Computed values

Crystal & Symmetry & Case & Functional & Remark & Result \\
\hline
hexagonal AlB$_5$N$_4$P$_2$ & P$\bar{6}$m2 & - & r2SCAN+rVV10 & - & mean atomic volume 12 Å^3/atom \\
orthorhombic MgCu$_2$ZnO$_4$ & Pmm2 & Pmm2 order with 33% unlike pairs & r2SCAN-L & doubtful: it includes the strain energy of another functional's geometry & relative energy vs. the Pmm2 ordering with 100% heteroatomic pairs 47.88 meV atom⁻¹ \\